Task: estimate the PW91 result for L10 GaMn [P4/mmm] (under +1.5% of biaxial strain in the (001) plane).
Answer: electronic DOS in a window of about ±0.4 eV centered on the Fermi energy 0.528 states/eV per atom, spin polarization P close to the Fermi level -34.39 % and maximum spin magnetic moment on a single atom 2.438 μ_B

Task: estimate the r2SCAN+rVV10 result for a neutral boron vacancy (V_{B}) in cubic lanthanum hexaboride (LaB6) [Pm-3m] (28-atom cell).
Answer: electronic DOS in a window of about ±0.4 eV centered on the Fermi energy 0.162 states/eV per atom

Q: What does TPSS give for TaCoW2 [F-43m] (remark: not the ground state)?
A: The electronic DOS in a window of about ±0.4 eV centered on the Fermi energy is 0.620 states/eV per atom, the spin polarization P close to the Fermi level is 13.38 % and the maximum spin magnetic moment on a single atom is 1.404 μ_B.

Q: What does PBE give for a substitutional indium impurity at the tin site (In_{Sn}) in orthorhombic Rh2Sn [Pnma] (12.5% In)?
A: The electronic DOS in a window of about ±0.4 eV centered on the Fermi energy is 0.736 states/eV per atom.